{"compound": "Hf2Ni3P3", "space_group": "Pnma", "system": "(001) surface, no spin", "method": "r2SCAN", "specific surface energy [J m⁻²]": 1.51}
{"compound": "Rh2TeO6", "space_group": "Pnnm", "system": "(103) surface plane", "method": "r²SCAN+U", "specific surface energy [J m⁻²]": 1.44}
{"compound": "Cd5SeS4", "space_group": "R3m", "system": "(11-23) surface", "method": "r²SCAN+rVV10", "specific surface energy [J m⁻²]": 0.66}
{"compound": "Zn2GeO4", "space_group": "R-3", "system": "(21-31) surface", "method": "r2SCAN", "specific surface energy [J m⁻²]": 1.01}
{"compound": "Ti2C", "space_group": "R-3m", "system": "(0001) surface", "method": "r2SCAN", "specific surface energy [J m⁻²]": 1.97}
{"compound": "BiOS", "space_group": "Cmce", "system": "(100) surface plane", "method": "r²SCAN+rVV10", "specific surface energy [J m⁻²]": 0.59}
{"compound": "HfTi3N", "space_group": "Pmn21", "system": "(211) surface", "method": "r2SCAN", "specific surface energy [J m⁻²]": 2.22}
{"compound": "La6N5", "space_group": "C2/m", "system": "(021) surface plane", "method": "r2SCAN", "specific surface energy [J m⁻²]": 0.81}
{"compound": "cadmium pyroniobate", "space_group": "Fd-3m", "system": "(211) surface plane", "method": "r2SCAN", "remark": "may be polar", "specific surface energy [J m⁻²]": 1.28}
{"compound": "PrPd2Sn4", "space_group": "Cmcm", "system": "(201) surface plane", "method": "r²SCAN+rVV10", "specific surface energy [J m⁻²]": 1.10}
{"compound": "Hf2CuGe4", "space_group": "Cmcm", "system": "(010) surface", "method": "LDA", "specific surface energy [J m⁻²]": 1.51}
{"compound": "Cu2ZnSiTe2Se2", "space_group": "C2", "system": "(110) surface plane", "method": "r2SCAN", "specific surface energy [J m⁻²]": 0.35}
{"compound": "HfZr3O8", "space_group": "P1", "system": "(11-1) surface", "method": "r2SCAN", "remark": "may be polar", "specific surface energy [J m⁻²]": 1.55}
{"compound": "SrIrIn2", "space_group": "Cmcm", "system": "(112) surface plane", "method": "r²SCAN+rVV10", "specific surface energy [J m⁻²]": 1.07}
{"compound": "LiHf2N3", "space_group": "Cmcm", "system": "(130) surface plane", "method": "r2SCAN", "specific surface energy [J m⁻²]": 1.41}
{"compound": "SrTi(AsO4)2", "space_group": "C2/m", "system": "(101) surface plane", "method": "r2SCAN", "specific surface energy [J m⁻²]": 0.60}
{"compound": "ScInSe3", "space_group": "Cmc21", "system": "(010) surface plane", "method": "r²SCAN+rVV10", "specific surface energy [J m⁻²]": 0.13}
{"compound": "Sm2Ge2O7", "space_group": "C2/m", "system": "(20-1) surface", "method": "r2SCAN", "specific surface energy [J m⁻²]": 1.04}
{"compound": "Ti6Rh7Al16", "space_group": "Fm-3m", "system": "(100) surface plane", "method": "r2SCAN", "specific surface energy [J m⁻²]": 1.97}
{"compound": "Fe3GaSi2", "space_group": "P4/mmm", "system": "(112) surface, no spin", "method": "r2SCAN", "specific surface energy [J m⁻²]": 2.44}
{"compound": "Zr3HgO", "space_group": "Pm-3m", "system": "(110) surface plane", "method": "r²SCAN+rVV10", "specific surface energy [J m⁻²]": 1.91}
{"compound": "Mg7In5", "space_group": "C2/m", "system": "(001) surface plane", "method": "r2SCAN", "specific surface energy [J m⁻²]": 0.47}
{"compound": "SrCaCoN2", "space_group": "C2/m", "system": "(31-2) surface", "method": "r2SCAN", "specific surface energy [J m⁻²]": 0.87}
{"compound": "Bi2Se", "space_group": "P-3m1", "system": "(10-13) surface plane", "method": "r²SCAN+rVV10", "specific surface energy [J m⁻²]": 0.36}
{"compound": "TaMoC", "space_group": "C2/m", "system": "(31-1) surface plane", "method": "r2SCAN", "specific surface energy [J m⁻²]": 2.38}
{"compound": "MnFe8", "space_group": "I4/mmm", "system": "(631) surface plane", "method": "r2SCAN", "specific surface energy [J m⁻²]": 2.53}
{"compound": "Co2PdTe6", "space_group": "P-31m", "system": "(0001) surface plane, spin polarisation off", "method": "r²SCAN+rVV10", "specific surface energy [J m⁻²]": 0.35}
{"compound": "zinc-blende SnGe", "system": "(110) surface plane", "method": "r2SCAN", "specific surface energy [J m⁻²]": 0.85}
{"compound": "BiTiRuO6", "space_group": "P312", "system": "(2-1-12) surface plane", "method": "r2SCAN", "specific surface energy [J m⁻²]": 0.82}
{"compound": "Na2Pd6P", "space_group": "Fm-3m", "system": "(211) surface plane", "method": "r2SCAN", "specific surface energy [J m⁻²]": 1.35}
{"compound": "Ba3SrCa2W2O12", "space_group": "P1", "system": "(110) surface plane", "method": "r²SCAN+rVV10", "specific surface energy [J m⁻²]": 1.35}
{"compound": "MgCu2", "space_group": "P63/mmc", "system": "(11-22) surface", "method": "r2SCAN", "specific surface energy [J m⁻²]": 1.41}